Simulation summary

When the (100) surface of Nb2VSi2 (P4/mbm) (13.0 Å film) is calculated with rev-vdW-DF2, the workfunction is 4.47 eV.